DFT results

amorphous mixed oxide of indium, gallium and zinc in the atomic proportions 1:2:1, Ga atom (neighbours O at 1.80, 1.82 and 1.86 Å; nearest metal Ga at 2.83 Å; 1.83 Å from the defect) at an O vacancy (charge +1; the missing O was bonded to 3 Ga; nearest metals Ga at 1.8 Å, Ga at 1.8 Å, Ga at 2.4 Å, Ga at 3.3 Å and Zn at 3.4 Å) by LAK on r2SCAN geometries (remark: a learned potential made the glass; this form is never the stable one in HSE06) => atomic s spin population ρs in the PAW sphere 0.025 electrons, spin-up minus spin-down p occupancy of the atom's PAW sphere 0.054 electrons, d-orbital spin population in the atom's PAW sphere 0.017 electrons
amorphous form of InGaZnO4, Zn atom (neighbours O at 1.87, 1.89 and 1.90 Å; nearest metal In at 2.99 Å; 2.36 Å from the defect) at an O vacancy holding one H (charge 0; as H on metal; the missing O was bonded to 2 In and 1 Zn; nearest metals In at 1.9 Å, In at 2.2 Å, Zn at 2.4 Å, Ga at 3.4 Å and Ga at 3.6 Å) by LAK on r2SCAN geometries (remark: a learned potential made the glass; it may ionize in a larger cell; this form is never the stable one in HSE06) => atomic s spin population ρs in the PAW sphere 0.011 electrons, spin-up minus spin-down p occupancy of the atom's PAW sphere 0.019 electrons, d-orbital spin population in the atom's PAW sphere 0.014 electrons